Calculated properties

| compound | symmetry | case | method | remark | result |
|---|---|---|---|---|---|
| α-Al2O3 | R-3c | Ge on Al's site next to Zr on Al's site, charge 0, atom: Zr with 6 O at 2.05 to 2.14 Å and 1 Ge at 2.55 Å, part of the defect | r2SCAN ΔSCF | such values missed their lab check, which had only other elements | Zr 3d XPS chemical shift vs. Zr on the Al site (q = +1) -1.98 eV; initial-state contribution to the Zr 3d core-level shift relative to substitutional Zr on the Al site in charge state +1 -1.55 eV; final-state screening term in ΔEB(Zr 3d) relative to Zr_Al(q = +1) -0.43 eV |
| ZrHfO₄ | Pc | La-for-Hf substitution adjacent to the H interstitial, polar orthorhombic phase, Hf and Zr in alternate (001) planes, charge -2, atom: Zr with 7 O at 2.01 to 2.29 Å and 1 H at 2.02 Å, 2.0 Å from the defect | r2SCAN ΔSCF | such values missed their lab check, which had only other elements | ΔBE(Zr 3d) vs. defect-free bulk -0.66 eV; initial-state term of ΔEB(Zr 3d) (defective minus perfect crystal) -0.51 eV; final-state contribution to the Zr 3d core-level shift relative to the perfect crystal -0.15 eV |
| monoclinic HfO₂ | - | In-for-Hf substitution adjacent to a Zr-for-Hf substitution, charge -1, atom: Zr with 7 O at 2.01 to 2.28 Å, part of the defect | r2SCAN ΔSCF | such values missed their lab check, which had only other elements | Zr 3d XPS chemical shift vs. Zr on the Hf site (q = 0) -0.27 eV; initial-state contribution to the Zr 3d core-level shift relative to substitutional Zr on the Hf site in charge state 0 -0.27 eV; final-state screening term in ΔEB(Zr 3d) relative to Zr_Hf(q = 0) 0.00 eV |
| a-ZrO₂/a-Al₂O₃ stack | - | Zr atom (bonded to 6 O at 2.04 to 2.16 Å; 2.4 Å from the defect's centre; 2.8 Å into the amorphous ZrO2 from the interface) at an O vacancy (charge +2; 1.9 Å into the amorphous ZrO2 from the interface) in a stack | PBEsol ΔSCF on HSE06 geometries | atoms' shifts narrowly missed their lab check; one small model of the interface; includes a wider rearrangement of the stack; atoms move off their sites; the defect has rebonded away from its first site | EB − ⟨EB⟩ for Zr 3d (average taken inside the amorphous ZrO₂ without the defect) 0.52 eV; ΔE_init(Zr 3d) relative to the mean binding energy inside defect-free a-ZrO₂ 0.46 eV; final-state shift ΔEFS(Zr 3d) vs. the mean line inside a-ZrO₂ without the defect 0.06 eV |
| cubic Sc₂O₃ | Ia3̄ | Zr-for-Sc substitution adjacent to a vacant O site, charge +1, on the Sc site with 6 O at 2.08 to 2.16 Å, atom: Zr with 5 O at 2.06 to 2.15 Å, part of the defect | r2SCAN ΔSCF | such values missed their lab check, which had only other elements | Zr 3d XPS chemical shift vs. Zr on the Sc site (q = +1) -1.03 eV; initial-state contribution to the Zr 3d core-level shift relative to substitutional Zr on the Sc site in charge state +1 -0.37 eV; final-state screening term in ΔEB(Zr 3d) relative to Zr_Sc(q = +1) -0.66 eV |
| a-Hf₀.₅Zr₀.₅O₂/a-SiO₂ stack | - | Zr atom (bonded to 5 O at 1.88 to 2.31 Å; 4.2 Å from the defect's centre; 2.0 Å into the amorphous Hf0.5Zr0.5O2 from the interface) at an O vacancy (charge +2; 5.6 Å into the amorphous Hf0.5Zr0.5O2 from the interface) in a stack | HSE06 ΔSCF | atoms' shifts narrowly missed their lab check; one small model of the interface; includes a wider rearrangement of the stack | EB − ⟨EB⟩ for Zr 3d (average taken inside the amorphous Hf₀.₅Zr₀.₅O₂ without the defect) 0.14 eV |
| o-Hf₀.₅Zr₀.₅O₂(100) on a-Al₂O₃ | - | Zr atom (bonded to 6 O at 2.12 to 2.29 Å; 2.1 Å from the defect's centre; 1.4 Å into the orthorhombic Hf0.5Zr0.5O2 from the interface) at an O vacancy (charge -1; spin moment 1 μB; at the interface) in a stack | PBEsol ΔSCF on HSE06 geometries | atoms' shifts narrowly missed their lab check; one small model of the interface; the alloy is an ordered stand-in; the mean of any spin-split line | Zr 3d binding energy shift with respect to the same atom without the defect -1.89 eV |
| α-quartz SiO2 | P3221 | Zr on Si's site next to interstitial K, charge +1, atom: Zr with 4 O at 1.93 to 1.96 Å, part of the defect | r2SCAN ΔSCF | such values missed their lab check, which had only other elements | Zr 3d XPS chemical shift vs. Zr on the Si site (q = 0) 1.01 eV; initial-state contribution to the Zr 3d core-level shift relative to substitutional Zr on the Si site in charge state 0 1.06 eV; final-state screening term in ΔEB(Zr 3d) relative to Zr_Si(q = 0) -0.05 eV |
| a-ZrO₂/a-SiO₂ stack | - | Zr atom (bonded to 7 O at 1.97 to 2.55 Å; 2.8 Å from the defect's centre; 2.9 Å into the amorphous ZrO2 from the interface) at interstitial H (charge +1; 4.6 Å into the amorphous ZrO2 from the interface) in a stack | r2SCAN ΔSCF on HSE06 geometries | atoms' shifts narrowly missed their lab check; one small model of the interface | Zr 3d binding energy shift with respect to the same atom without the defect 0.42 eV |
| monoclinic ZrO2 | P21/c | Be on Zr's site, charge 0, atom: Zr with 7 O at 2.04 to 2.29 Å and 1 Be at 2.79 Å, 2.8 Å from the defect | PBEsol ΔSCF on r2SCAN geometries | such values missed their lab check, which had only other elements; metastable, as the same atoms form a lower defect | ΔBE(Zr 3d) vs. defect-free bulk -0.04 eV |
| bixbyite In₂O₃ | - | Zr-for-In substitution adjacent to the F interstitial, charge 0, on the In site with 6 O at 2.13 to 2.23 Å, atom: Zr with 6 O at 2.07 to 2.21 Å and 1 F at 2.12 Å, part of the defect | HSE06 ΔSCF on r2SCAN geometries | such values missed their lab check, which had only other elements | Zr 3d XPS chemical shift vs. Zr on the In site (q = +1) -0.33 eV |
| Hf₀.₅Zr₀.₅O₂/SiO₂ gate stack on Si(001) | - | Zr atom (bonded to 6 O at 1.94 to 2.64 Å; 4.2 Å from the defect's centre; 4.7 Å into the amorphous Hf0.5Zr0.5O2 from the SiO2/Hf0.5Zr0.5O2 interface nearest the channel's upper face) at interstitial H (charge +1; 1.4 Å into the amorphous Hf0.5Zr0.5O2 from the SiO2/Hf0.5Zr0.5O2 interface nearest the channel's lower face) in a stack | r2SCAN ΔSCF on HSE06 geometries | atoms' shifts narrowly missed their lab check; one small model of the interface; a final state kept from drawing electrons into an empty level | EB − ⟨EB⟩ for Zr 3d (average taken inside the amorphous Hf₀.₅Zr₀.₅O₂ without the defect) -0.04 eV |